Calculated properties

With SCAN, we obtain for Ga$_2$BAlN$_3$As (Pm) a hole effective mass (harmonic mean over directions) of 0.344 mₑ.
With DFT (r2SCAN), we obtain for MgLuNO (P4/mmm) a hole effective mass (harmonic mean over directions) of 0.302 mₑ.
Calculations on BiNa$_2$KBr$_6$ (R3) with revTPSS yield a hole effective mass (harmonic mean over directions) of 3.453 mₑ.
Calculations on Sr2Ca2Pb2P2BiSb (Cm) with DFT-PBEsol (remark: doubtful: the gap is so narrow that the bands may be inverted) yield a hole effective mass (harmonic mean over directions) of 0.633 mₑ.
With DFT-PBEsol, we obtain for Rb2P2SO5 (Imm2) a hole effective mass (harmonic mean over directions) of 1.901 mₑ.
Calculations on Rb2AgTlI4 (P2/m) with DFT (r2SCAN) (remark: doubtful) yield a hole effective mass (harmonic mean over directions) of 1.379 mₑ.
Calculations on SnCdRbKCl$_6$ (R3) with TASK yield a hole effective mass (harmonic mean over directions) of 0.897 mₑ.
With DFT-PBEsol, we obtain for Ba4N2ClI (R-3m) a hole effective mass (harmonic mean over directions) of 1.445 mₑ, a Voigt–Reuss–Hill shear modulus of 19.08 GPa, a Young's modulus (Voigt–Reuss–Hill average) of 49.88 GPa, a C11 of 65.77 GPa and a C12 of 29.82 GPa.
Calculations on Sr$_3$AsCl$_3$ (Pm-3m) with DFT-PBEsol yield a hole effective mass (harmonic mean over directions) of 0.355 mₑ, a Voigt–Reuss–Hill shear modulus of 22.31 GPa, a Young's modulus (Voigt–Reuss–Hill average) of 55.22 GPa, a C11 of 86.20 GPa and a C12 of 9.50 GPa.
Calculations on CsRbHCl (R3m) with TPSS (remark: doubtful) yield a hole effective mass (harmonic mean over directions) of 7.699 mₑ.
With r²SCAN+D3(BJ)-ATM, we obtain for Hf4TiS6Se4 (P3m1) a hole effective mass (harmonic mean over directions) of 0.225 mₑ.
With DFT (r2SCAN), we obtain for Sr2MnTeO6 (Fm-3m) (remark: not the ground state; doubtful) a hole effective mass (harmonic mean over directions) of 0.785 mₑ.
Calculations on GaAgGeSe$_4$ (I-4) with r²SCAN+D3(BJ)-ATM (remark: doubtful) yield a hole effective mass (harmonic mean over directions) of 1.247 mₑ.
With DFT-PBEsol, we obtain for In$_3$AlSc$_4$O$_{12}$ (P-1) (remark: doubtful) a hole effective mass (harmonic mean over directions) of 2.335 mₑ.
Calculations on HgAlSI (P3m1) with DFT (r2SCAN) yield a hole effective mass (harmonic mean over directions) of 0.592 mₑ.
Calculations on Zn$_2$Mg$_2$Na$_4$Sb$_3$As (Fmm2) with DFT-PBEsol yield a hole effective mass (harmonic mean over directions) of 0.156 mₑ and a largest normal-mode wavenumber at the simulation cell's Brillouin-zone center of 280.8 cm^-1.